Calculated properties

Compound & Space group & Functional & Result \\
\hline
Sc$_{4}$PtGa$_{12}$ & Im$\bar{3}$m & r2SCAN & interband ε2 (0.5 eV) 116; interband ε2 (0.75 eV) 69; interband ε2 (1 eV) 51; interband ε2 (1.25 eV) 50; interband ε2 (1.5 eV) 37; interband ε2 (2 eV) 24 \\
ZrSe$_{2}$ & P2$_{1}$/m & r2SCAN & electrons per atom (filled shells, Zr 4d) 2.6; electrons per atom (filled shells, Se 4p) 4.5; band centre from the valence band top (filled shells, Se 4p) -2.63 eV \\
La$_{12}$Rh$_{6}$In & Im$\bar{3}$ & r2SCAN & mean Bader charge (La) 0.98 e; mean Bader charge (Rh) -1.58 e; mean Bader charge (In) -1.80 e \\
CrVO4-type VPO$_{4}$ & Cmcm & r²SCAN+U & Curie Weiss temperature -97 K \\
SrZnSi & C2/m & r2SCAN & volume 22 Å³/atom \\
HfPtZn$_{2}$ & F$\bar{4}$3m & r2SCAN & permittivity at 633 nm (ε1) -5.2; permittivity at 633 nm (ε2) 16 \\
Ca$_{2}$Zn$_{2}$Ge & C2/m & r2SCAN & unscreened plasma energy of free electrons 2.83 eV; least unscreened plasma energy over polarisations 1.92 eV; lowest plasmon 12.46 eV; sunlight absorbed by an opaque piece 47 %; daylight through a 10 nm film 27 %; width of hyperbolic range 0.00 eV \\
GaSbO3 & R-3 & r²SCAN+rVV10 & electron mass (in the ab plane) 0.93 m_e; electron mass (along c) 3.2 m_e \\
Y$_{3}$Mg$_{3}$PdCuAl & P$\bar{6}$ & r2SCAN & bulk modulus 65 GPa \\
Ba$_{2}$CaBi$_{2}$ & Cmc2$_{1}$ & r²SCAN+rVV10 & electrons per atom (filled shells, Ba 5p) 6.0; band centre from the valence band top (filled shells, Ba 5p) -13.53 eV; electrons per atom (filled shells, Bi 6s) 1.8; band centre from the valence band top (filled shells, Bi 6s) -9.45 eV; electrons per atom (filled shells, Bi 6p) 4.9; band centre from the valence band top (filled shells, Bi 6p) -0.89 eV \\
Cu$_{5}$Au & Amm2 & r2SCAN & reflectance (450 nm) 60 %; reflectance (550 nm) 67 %; reflectance (633 nm) 68 %; reflectance (650 nm) 68 % \\
Na$_{2}$SrVCl$_{6}$ & R3 & r²SCAN+U+rVV10 & effective density of valence states at 300 K 1.8e+21 per cm³; distance to the next valence band of its spin 0.00 eV; distance to the valence top of the other spin 2.33 eV \\
Ca$_{2}$Pt$_{6}$GaB & R$\bar{3}$m & r2SCAN & colour CIELAB (L*) 79; colour CIELAB (a*) -1; colour CIELAB (b*) -1; colour CIELAB (C*) 1 \\
Tl$_{2}$Co$_{3}$ScF$_{12}$ & C2/m & r²SCAN+U & mean Bader basin volume (Tl) 34.7 Å³; mean Bader basin volume (Co) 8.3 Å³; mean Bader basin volume (Sc) 8.1 Å³; mean Bader basin volume (F) 15.0 Å³ \\
CrNb$_{2}$Se$_{4}$ & C2/m & r2SCAN & states at the Fermi level per eV per atom of its element (Cr 3d) 0.32; states at the Fermi level per eV per atom of its element (Nb 4d) 0.67; states at the Fermi level per eV per atom of its element (Se 4p) 0.096 \\
NpNi2Ge2 & I4/mmm & r2SCAN & computed band gap 0.0 eV \\